- CaMg2Se3 (#71): r²SCAN directionally averaged hole effective mass (harmonic mean) 0.449 m₀, highest Γ-point phonon frequency of the simulation cell 245.1 cm-1